{"compound": "clean TiO2-terminated (001) surface of tetragonal SrTiO3", "system": "etch step Br2(g) → Br (on 1 O) + Br (on 1 Ti) (Br2 breaking its Br-Br bond), in-plane supercell area: 1.21 nm2", "method": "r2SCAN+rVV10", "Bader charge of the reacting Ti atom at the transition state [e]": 2.29, "Bader charge of the reacting O atom at the transition state [e]": -1.23}
{"compound": "hydroxylated monoclinic ZrO2 (-111) facet with 4.5 μ-OH groups per nm²", "system": "C atom (bonded to H and 2 C; one of 2 alike) of intact adsorbed pyrrole, surface concentration Γ = 0.75 nm⁻²", "method": "PBEsol ΔSCF on r2SCAN+rVV10 geometries", "remark": "not checked against measurements", "core-level C 1s binding-energy shift (relative to C bonded to H and 2 C in gaseous pyrrole) [eV]": -0.82}